DFT (r2SCAN) predicts that the (110) surface of Ho4NiGa12 (Im-3m) (ending in 2 Ga over Ho2Ga2) has a vacuum work function of 4.00 eV.

DFT (r2SCAN) predicts that a rhombohedral tin phosphide SnP$_{3}$(01-12) slab (R-3m) (half a layer of Sn termination above P) has a vacuum work function of 4.25 eV.

DFT (r2SCAN) gives the (111) surface of DyCu4Au (F-43m) (ending in Dy over Cu) a vacuum work function of 3.06 eV.

DFT (r2SCAN) gives a tetragonal lanthanum yttrium silicide La$_{2}$YSi$_{2}$(100) slab (P4/mbm) (La termination above Si) a vacuum work function of 2.69 eV.